Calculated properties

thermal MoSi2 ALD cycle MoOCl4/purge/Si2H6/purge on Si-terminated hex-MoSi2(10-11), doses: 10 Pa for 2 s then 100 Pa for 10 s, with 5 s purges
functional: a mean-field microkinetic model on rev-vdW-DF2 (worse than guessing on published processes)
remark: this model missed its lab check; some by-products' volatility is assumed; whether it grows is reversed if a metal atom can join or leave the film with one halogen; saturation is unsure, as dense layers rebuild the surface; no growth of MoSi2, with solid SiO2 favoured; that may be false, as this functional puts deposition too far uphill; the amount may depend on the film's assumed reach
net growth per cycle (GPC) of Mo at 100 °C: 0.00 atoms/nm²
net growth per cycle (GPC) of Si at 100 °C: 0.00 atoms/nm²
net growth per cycle (GPC) of Mo at 200 °C: 0.00 atoms/nm²
net growth per cycle (GPC) of Si at 200 °C: 0.00 atoms/nm²

thermal AB-cycle ALD of Mo5Si3 (A = MoF6, B = SiH3CH3) on Si-terminated Mo5Si3(110), doses: 10 Pa for 2 s then 100 Pa for 10 s, with 5 s purges
functional: a mean-field microkinetic model on optB88-vdW//rev-vdW-DF2 (worse than guessing on published processes)
remark: this model missed its lab check; saturation is unsure, as dense layers rebuild the surface; no growth of Mo5Si3, with solid C favoured; that may be false, as this functional puts deposition too far uphill
net growth per cycle (GPC) of Mo at 300 °C: 0.00 atoms/nm²
net growth per cycle (GPC) of Si at 300 °C: 0.00 atoms/nm²
net growth per cycle (GPC) of Mo at 400 °C: 0.00 atoms/nm²
net growth per cycle (GPC) of Si at 400 °C: 0.00 atoms/nm²

thermal ALD of Mo on Mo(111) from MoCl4, then HCOOH, doses: 10 Pa for 2 s then 100 Pa for 10 s, with 5 s purges
functional: a mean-field microkinetic model on r2SCAN+rVV10//rev-vdW-DF2 (worse than guessing on published processes)
remark: this model missed its lab check; saturation is unsure, as dense layers rebuild the surface; no growth of Mo, with solid MoO2 favoured; that may be false, as this functional puts deposition too far uphill
net growth per cycle (GPC) of Mo at 200 °C: 0.00 atoms/nm²